CeAl4C4 (space group I4/m, no. 87) by DFT (r2SCAN) → volume 12.3 Å³ per atom
LaAl2Si2 (space group P-3m1), (11-20) surface by DFT (r2SCAN) → surface energy 1.07 J/m²
CaSnSe2 (space group R-3m, no. 166) by DFT (r2SCAN) → density 4.85 g/cm³, energy above competing phases 70 meV/atom, cohesive energy 3.92 eV/atom
RhZnGe (space group Pnma) by DFT (r2SCAN) → formation energy -0.39 eV per atom
CuBeBr3 (space group C222) by r2SCAN+rVV10 → volume 23.2 Å³ per atom
SrCa2Pt (space group Pnma, no. 62) by DFT (r2SCAN) → density 4.65 g/cm³, energy above competing phases 47 meV/atom, cohesive energy 3.50 eV/atom, states at Fermi level 0.49 per eV per atom
Na2ZrP2 (space group P-3m1, no. 164) by DFT (r2SCAN) → net magnetic moment 0.00 μB per atom
Si: silicon with 2 Si removed, in charge state −1, structure b17c96 by PBEsol → energy from the start -0.84 eV